First-principles data

With DFT-PBE, we obtain for As2 Cr2 Sr1 (I4/mmm) (uniaxially strained by +1.2% along [001]) a total magnetic moment per atom of 0.0 μ_B/atom. With PET-OMAD-S (machine-learned potential), we obtain for KMgAs (P4/nmm) (remark: without LO-TO splitting) an ω_max(Γ) of 292 cm-1. Calculations on C2 Fe3 Ni3 (C2) with PET-OMat-S (machine-learned potential) (remark: without LO-TO splitting) yield an ω_max(Γ) of 635 cm-1. With DFT (LDA), we obtain for Al2 Ga2 N3 P1 (Pmm2) (remark: doubtful: it includes the strain energy of another functional's geometry) a configurational energy (Fmm2 ordering taken as zero) of -10.22 meV atom⁻¹. With PET-OMAD-S (machine-learned potential), we obtain for Ge1 O8 Si1 Sn2 (Pmmm) (under biaxial strain of +2% in the (001) plane) a total energy per atom referenced to zero strain of 14.53 meV atom⁻¹ and a ⟨σ_∥⟩ (tension positive) of 10.63 GPa. Calculations on C1 In2 N1 Ti4 (P-3m1) (uniaxially strained by -3% along [11-20]) with DFT-PBEsol yield a density of states N(E) averaged over approximately E_F ± 0.2 eV of 0.419 states/eV per atom, a total energy per atom referenced to zero strain of 10.93 meV atom⁻¹ and an axial stress under uniaxial loading (tensile positive) of -8.161 GPa. With DFT-PBEsol, we obtain for Hf2 O8 Ti1 Zr1 (C222) (under biaxial strain of +4.5% in the (001) plane) a ⟨σ_∥⟩ (tension positive) of 8.138 GPa. With PET-MAD-S 1.6 (machine-learned potential), we obtain for H1 La1 O1 (Fddd) a volume per atom of 17 Å^3/atom.